{"formula": "IGZO (InGaZnO4)", "sg": "P2/m", "case": "substitutional Li on the Zn site neighboring substitutional N on the O site, Ga and Zn ordered in rows, charge +3, C1 symmetry, local vibrational mode: the highest of 3 found about its light atoms", "xc": "DFT (r2SCAN)", "remark": "further local modes may be missing", "share of the mode's kinetic energy (on the defect's N)": 0.56, "share of the mode's kinetic energy (on an O 1.33 Å from the defect's N)": 0.34, "share of the mode's kinetic energy (on an O 1.40 Å from the defect's N)": 0.08}
{"formula": "amorphous HfO2 with a surface OH density of 6.7 nm⁻²", "case": "N atom (bonded to 2 C, and to Hf of the surface) of intact adsorbed imidazole, surface coverage 0.84 nm⁻²", "xc": "r²SCAN ΔSCF on r²SCAN+rVV10 geometries", "remark": "its lab check passed, but had no case like this; one small patch, and a learned potential made the glass", "core-level N 1s binding energy (from the vacuum level of the adsorbate-free surface, calibrated to one measured line) [eV]": 404.02}
{"formula": "regular O atom near the interface of amorphous Al2O3 on ZnO(11-20)", "case": "1.7 Å into the amorphous Al2O3 from interface 1, total charge +1, reaction: O-H → H on another O, sought towards the channel's middle", "xc": "HISS", "remark": "one path at one site in one model; not checked against measurements", "forward barrier [eV]": 0.26, "reverse barrier [eV]": 0.12, "reaction energy (final less initial state) [eV]": 0.14}
{"formula": "benzotriazole adsorbed on Ru(0001), with a quarter layer of O in hcp hollows (2×2)", "case": "coverage 0.99 per nm², intact", "xc": "vdW-DF2", "remark": "not checked against measurements", "adsorption energy (negative if bound) [eV]": -1.08}
{"formula": "amorphous SiO2 surface with 4.1 OH groups per square nanometer", "case": "reaction O-H* + AlMe3 → O-AlMe2* + CH4 (first ligand exchange), in-plane supercell area of 1.45 nm²", "xc": "transition-state theory on HSE06-D3(BJ)//r²SCAN+rVV10 with a CCSD(T) cluster correction", "remark": "r2SCAN+rVV10 missed its lab check on barriers; one patch of a glass that a learned potential made", "log10 of the rate constant of crossing the barrier in s⁻¹ (from the adsorbed state, 100 °C)": 9.4, "log10 of the rate constant of crossing the barrier in s⁻¹ (from the adsorbed state, 200 °C)": 10.2, "log10 of the rate constant of crossing the barrier in s⁻¹ (from the adsorbed state, 300 °C)": 10.6, "log10 of the rate constant of crossing the barrier in s⁻¹ (from the adsorbed state, 400 °C)": 11.0}
{"formula": "silicon (Si)", "case": "substitutional Zn atom, spin magnetic moments of 1 and 0 μB in charge states -1 and -2, respectively", "xc": "hybrid DFT (HSE06)", "remark": "the carrier changes its orbital on the way; this level is far from its measurements; such barriers missed their lab check, and real ones can be far lower", "classical capture barrier from the configuration-coordinate curves (electron capture at charge -1) [eV]": 0.14, "Marcus capture barrier (electron capture at charge -1) [eV]": 0.21, "Marcus capture barrier (hole capture at charge -2) [eV]": 0.43}
{"formula": "cleavage of the Ge-H bond in GeH(GeH3)2-H (Ge cluster model) by aqueous HF2⁻", "case": "microsolvated by 6 additional H2O, c(etchant) = 1 mol/L, direct path without an adduct", "xc": "ωB97M-V/C-PCM//B3LYP-D4", "remark": "this method missed its lab check", "Gibbs energy of the reactant complex relative to the separated reactants (25 °C) [kJ/mol]": 39.4, "Gibbs energy of the transition state relative to the separated reactants (Ge-F forms, Ge-H breaks and H transfer, 25 °C) [kJ/mol]": 143.6, "Gibbs energy of the product complex relative to the separated reactants (25 °C) [kJ/mol]": 24.5}
{"formula": "vacuum-separated Hf0.5Zr0.5O2 (011) slab containing 8 cation planes and constructed from the non-centrosymmetric orthorhombic structure (space group Pca2_1)", "case": "polar axis c, Hf and Zr in alternate planes, with 2 × (F⁻ added on the positive face and O replaced by F on the negative face) per 37 Å² cell, faces named by its polarization as cut", "xc": "HSE06 on r²SCAN+rVV10 geometries", "remark": "not checked against measurements; the film left that phase as it relaxed, and what it became depends on the search; the k-mesh can miss a band edge", "ionisation energy (polarization's positive face) [eV]": 6.74, "ionisation energy (polarization's negative face) [eV]": 6.74, "electron affinity (polarization's positive face) [eV]": 1.51, "electron affinity (polarization's negative face) [eV]": 1.52, "calculated band gap (counting any surface states) [eV]": 5.22}
{"formula": "pristine TiN(100)", "case": "H2 adsorbed on a full inhibitor layer of ethanol (bound by EtOH → C2H5O* + ½ H2; 6.7 per nm²), 1.78 nm² periodic slab, gas held at 10 Pa", "xc": "transition-state theory on rev-vdW-DF2//r²SCAN+rVV10", "remark": "r2SCAN+rVV10 missed its lab check on layers' densities and losses", "log10 of the equilibrium fractional coverage by the intact molecule, ignoring reactions (250 °C)": -11.3}
{"formula": "a single Mo adatom on one layer of pseudomorphic Pd on Mo(110)", "xc": "r²SCAN+rVV10", "remark": "functionals disagree on its spin; the added element's arrangement is assumed", "energy change on exchange with a surface atom [eV]": -1.836}
{"formula": "the gas-phase dissociation GeCl3(OEt)⁺ → GeCl3 + OEt⁺ (rearranged)", "xc": "ωB97M-V//ωB97X-D3(BJ)", "remark": "not checked against measurements; the ion is at best metastable", "dissociation energy at 0 K [eV]": -0.20}
{"formula": "gas-phase reaction ReCl3 → ReCl2 + Cl", "xc": "a collision-limit estimate on r²SCAN-D4//PBE0-D3(BJ)", "remark": "not checked against measurements; a ground state's spin is unsure", "log10 of an upper bound on the high-pressure rate constant in s⁻¹ (200 °C)": -21.3, "log10 of an upper bound on the high-pressure rate constant in s⁻¹ (300 °C)": -14.9, "log10 of an upper bound on the high-pressure rate constant in s⁻¹ (400 °C)": -10.4}